We ran PW91 on Ni4MgGe [P-6m2] (at 10 GPa) and found that its DOS near E_F (about ±0.2 eV) is 0.590 states/eV per atom.

When AgIn [P3m1] (+2.4% biaxial strain in the (0001) plane, other dimensions held) is calculated with SCAN (remark: doubtful: the k-mesh, or the interpolation on it, may be too coarse), the DOS near E_F (about ±0.2 eV) is 0.335 states/eV per atom.

We ran PBE+SOC on Pd [Fm-3m] and found that its DOS near E_F (about ±0.2 eV) is 2.062 states/eV per atom and its avg. Fermi velocity v_F is 2.885 10⁵ m/s.

We ran DFT-LDA on B2 YZn [Pm-3m] (+2% biaxial strain in the (111) plane, other dimensions held) and found that its DOS near E_F (about ±0.2 eV) is 1.175 states/eV per atom, its avg. Fermi velocity v_F is 2.809 10⁵ m/s, its strain energy E_s is 8.584 meV per atom and its half-trace of the in-plane stress tensor (compression negative) is 3.171 GPa.